## iPrOH adsorbed on a free monolayer of MoS2, not dissociated, surface concentration 0.72E14 cm-2
RPBE-D3//r²SCAN+rVV10 results
remark: not checked against measurements
E_ads (negative for stable adsorption): -0.35 eV

## H2O adsorbed on bare In0.5Ga0.5As(110), coverage 0.69 per nm², intact
r²SCAN+rVV10 results
remark: this method missed its lab check; the alloy is an ordered stand-in
E_ads (negative for stable adsorption): -0.92 eV

## AlH(CH3)Cl adsorbate on γ-phase TiAl(110) with Al termination
r²SCAN+rVV10//rev-vdW-DF2 results
remark: the same calculation in rev-vdW-DF2 missed its lab check; the slab's lower magnetic state isn't used
adsorption energy (negative values indicate binding): -2.00 eV
formation energy relative to Al(s), CH4(g), HCl(g) and H2(g): -1.94 eV

## SiF3CH3/Ir(111)
RPBE//rev-vdW-DF2 results
remark: the same calculation in rev-vdW-DF2 missed its lab check
adsorption energy (negative values indicate binding): 0.17 eV
ΔE_form (ref. CH4(g), SiH4(g), HF(g), H2(g)): -3.20 eV

## adsorbed N2 on Si-terminated Mo5Si3(110)
r²SCAN+rVV10//rev-vdW-DF2 results
remark: the same calculation in rev-vdW-DF2 missed its lab check
adsorption energy (negative values indicate binding): -0.50 eV
formation energy referenced to gas-phase NH3 and H2: 1.48 eV

## H2S on an a-HfO2 slab with a surface density of 6.7 F per nm², not dissociated, surface concentration 0.84E14 cm-2
RPA+rSE@PBEsol//r²SCAN+rVV10 results
remark: not checked against measurements; one small patch, and a learned potential made the glass; the surface is metastable, as it has a lower form
E_ads (negative for stable adsorption): -0.83 eV

## Si(100)-(2×1) with one OH and one H on each dimer (OH all on the same side of the row) and adsorbed GeH4, not dissociated, surface concentration 0.85E14 cm-2
rev-vdW-DF2//r²SCAN+rVV10 results
remark: not checked against measurements
E_ads (negative for stable adsorption): -0.23 eV

## surface-bound SiH3Cl on (210)-oriented TiSi (silicon termination, axial lengths b < c < a)
rev-vdW-DF2 results
remark: this method missed its lab check
adsorption energy (negative values indicate binding): -1.45 eV
formation energy E_f with respect to gaseous SiH4, HCl and H2: -2.21 eV